Computed values

Task: estimate the LAK on r²SCAN geometries result for an O atom (bonded to 3 Ga; 2.94 Å from the defect) at an O vacancy holding one H (charge +1; as H on metal; the missing O was bonded to 1 Ga and 2 Zn; nearest metals Ga at 1.8 Å, Zn at 2.1 Å, Zn at 2.8 Å, In at 3.1 Å and Ga at 3.7 Å) in amorphous InGaZnO4 of low density (4.75 g/cm³) (remark: such values missed their lab check; a learned potential made the glass).
Answer: electric quadrupole coupling constant C_Q of the O-17 nucleus 5.07 MHz